Relaxed structures from a DFT study of the reaction AsH3(g) → AsH2* + H* (dissociative adsorption; AsH2 goes to the Ga atom and H to the N atom) at two top atoms that face each other across a trough (bare Ga and bare N) on clean GaN(10-10)

They can include metastable forms and reference structures, such as a clean host or a free molecule. Learned potentials proposed many of the starting structures, and made any amorphous part.

A slab (AsGa48H19N48), relaxed in r2SCAN+rVV10 with the first 48 atoms held:
116
Lattice="12.7076 0 0 0 10.3482 0 0 0 25" pbc="T T F"
H 0 4.658 6
H 3.177 4.658 6
H 6.354 4.658 6
H 9.531 4.658 6
H 0 9.832 6
H 3.177 9.832 6
H 6.354 9.832 6
H 9.531 9.832 6
H 0 2.281 6.529
H 3.177 2.281 6.529
H 6.354 2.281 6.529
H 9.531 2.281 6.529
H 0 7.455 6.529
H 3.177 7.455 6.529
H 6.354 7.455 6.529
H 9.531 7.455 6.529
Ga 0 0 7.483
Ga 3.177 0 7.483
Ga 6.354 0 7.483
Ga 9.531 0 7.483
N 0 1.949 7.483
N 3.177 1.949 7.483
N 6.354 1.949 7.483
N 9.531 1.949 7.483
Ga 0 5.174 7.483
Ga 3.177 5.174 7.483
Ga 6.354 5.174 7.483
Ga 9.531 5.174 7.483
N 0 7.123 7.483
N 3.177 7.123 7.483
N 6.354 7.123 7.483
N 9.531 7.123 7.483
Ga 1.589 2.587 8.4
Ga 4.765 2.587 8.4
Ga 7.942 2.587 8.4
Ga 11.119 2.587 8.4
N 1.589 4.536 8.4
N 4.765 4.536 8.4
N 7.942 4.536 8.4
N 11.119 4.536 8.4
Ga 1.589 7.761 8.4
Ga 4.765 7.761 8.4
Ga 7.942 7.761 8.4
Ga 11.119 7.761 8.4
N 1.589 9.71 8.4
N 4.765 9.71 8.4
N 7.942 9.71 8.4
N 11.119 9.71 8.4
N 1.589 1.923 10.22
N 4.771 1.927 10.222
N 7.943 1.923 10.218
N 11.114 1.926 10.222
Ga 1.588 5.132 10.246
Ga 4.768 5.13 10.247
Ga 7.943 5.13 10.245
Ga 11.117 5.13 10.247
N 1.588 7.098 10.222
N 4.764 7.096 10.22
N 7.942 7.097 10.219
N 11.12 7.096 10.22
Ga 1.589 10.307 10.248
Ga 4.766 10.312 10.244
Ga 7.943 10.311 10.242
Ga 11.119 10.312 10.244
Ga 3.18 2.585 11.103
Ga 6.367 2.588 11.124
Ga 9.518 2.588 11.124
Ga 12.705 2.585 11.103
Ga -0.001 7.761 11.105
Ga 3.178 7.761 11.105
Ga 6.354 7.755 11.104
Ga 9.531 7.755 11.104
N -0.001 4.522 11.164
N 3.176 4.522 11.163
N 6.355 4.524 11.163
N 9.53 4.524 11.163
N 3.179 9.697 11.168
N 6.355 9.692 11.161
N 9.53 9.691 11.16
N 12.706 9.697 11.168
N 0.003 1.904 12.994
N 3.175 1.904 12.995
N 6.36 1.909 12.991
N 9.526 1.91 12.989
N 3.178 7.081 12.997
N 6.357 7.077 12.996
N 9.529 7.077 12.997
N 12.705 7.081 12.998
Ga 3.18 5.133 13.085
Ga 6.373 5.119 13.089
Ga 9.511 5.117 13.09
Ga 12.704 5.132 13.088
Ga -0.001 10.307 13.091
Ga 3.18 10.307 13.093
Ga 6.349 10.315 13.065
Ga 9.536 10.316 13.064
Ga 1.589 2.73 13.629
Ga 4.77 2.727 13.617
Ga 11.115 2.725 13.616
Ga 1.588 7.899 13.633
Ga 4.769 7.899 13.63
Ga 7.943 7.9 13.628
Ga 11.115 7.901 13.631
Ga 7.943 2.672 13.811
N 1.589 4.52 13.893
N 4.769 4.516 13.887
N 7.941 4.508 13.911
N 11.115 4.514 13.891
N 1.589 9.69 13.899
N 4.773 9.692 13.905
N 7.943 9.698 13.9
N 11.113 9.693 13.903
As 7.924 1.396 16.077
H 6.778 0.479 16.372
H 9.072 0.495 16.41
H 7.9 2.216 17.348

A slab (AsGa48H19N48), relaxed in r2SCAN+rVV10 with the first 48 atoms held:
116
Lattice="12.7076 0 0 0 10.3482 0 0 0 25" pbc="T T F"
H 0 4.658 6
H 3.177 4.658 6
H 6.354 4.658 6
H 9.531 4.658 6
H 0 9.832 6
H 3.177 9.832 6
H 6.354 9.832 6
H 9.531 9.832 6
H 0 2.281 6.529
H 3.177 2.281 6.529
H 6.354 2.281 6.529
H 9.531 2.281 6.529
H 0 7.455 6.529
H 3.177 7.455 6.529
H 6.354 7.455 6.529
H 9.531 7.455 6.529
Ga 0 0 7.483
Ga 3.177 0 7.483
Ga 6.354 0 7.483
Ga 9.531 0 7.483
N 0 1.949 7.483
N 3.177 1.949 7.483
N 6.354 1.949 7.483
N 9.531 1.949 7.483
Ga 0 5.174 7.483
Ga 3.177 5.174 7.483
Ga 6.354 5.174 7.483
Ga 9.531 5.174 7.483
N 0 7.123 7.483
N 3.177 7.123 7.483
N 6.354 7.123 7.483
N 9.531 7.123 7.483
Ga 1.589 2.587 8.4
Ga 4.765 2.587 8.4
Ga 7.942 2.587 8.4
Ga 11.119 2.587 8.4
N 1.589 4.536 8.4
N 4.765 4.536 8.4
N 7.942 4.536 8.4
N 11.119 4.536 8.4
Ga 1.589 7.761 8.4
Ga 4.765 7.761 8.4
Ga 7.942 7.761 8.4
Ga 11.119 7.761 8.4
N 1.589 9.71 8.4
N 4.765 9.71 8.4
N 7.942 9.71 8.4
N 11.119 9.71 8.4
N 1.594 1.926 10.222
N 4.765 1.922 10.218
N 7.936 1.926 10.222
N 11.119 1.923 10.22
Ga 1.591 5.13 10.247
Ga 4.765 5.13 10.245
Ga 7.94 5.13 10.247
Ga 11.119 5.132 10.246
N 1.587 7.096 10.22
N 4.765 7.096 10.219
N 7.943 7.096 10.22
N 11.119 7.098 10.221
Ga 1.589 10.312 10.244
Ga 4.765 10.311 10.242
Ga 7.942 10.312 10.244
Ga 11.119 10.307 10.248
Ga 0.002 2.585 11.103
Ga 3.19 2.588 11.124
Ga 6.34 2.588 11.124
Ga 9.528 2.585 11.103
Ga 0.001 7.761 11.105
Ga 3.177 7.755 11.104
Ga 6.354 7.755 11.104
Ga 9.53 7.761 11.105
N 0 4.522 11.163
N 3.178 4.524 11.163
N 6.353 4.524 11.163
N 9.531 4.522 11.164
N 0.002 9.697 11.168
N 3.178 9.692 11.161
N 6.353 9.692 11.16
N 9.529 9.696 11.167
N 3.182 1.909 12.99
N 6.348 1.909 12.991
N 9.533 1.904 12.995
N 12.705 1.904 12.995
N 0.001 7.08 12.997
N 3.179 7.077 12.996
N 6.352 7.077 12.996
N 9.529 7.08 12.997
Ga 0.003 5.132 13.086
Ga 3.196 5.118 13.089
Ga 6.334 5.117 13.09
Ga 9.527 5.131 13.087
Ga 0.002 10.307 13.092
Ga 3.172 10.315 13.065
Ga 6.359 10.315 13.064
Ga 9.53 10.307 13.091
Ga 1.593 2.726 13.616
Ga 7.938 2.725 13.617
Ga 11.119 2.729 13.629
Ga 1.592 7.899 13.63
Ga 4.766 7.9 13.628
Ga 7.939 7.9 13.63
Ga 11.119 7.899 13.632
Ga 4.764 2.672 13.812
N 1.592 4.516 13.888
N 4.765 4.508 13.911
N 7.938 4.514 13.891
N 11.119 4.52 13.893
N 1.596 9.692 13.905
N 4.766 9.698 13.899
N 7.936 9.692 13.903
N 11.119 9.689 13.899
As 4.757 1.399 16.082
H 3.627 0.467 16.382
H 5.918 0.512 16.403
H 4.73 2.218 17.353
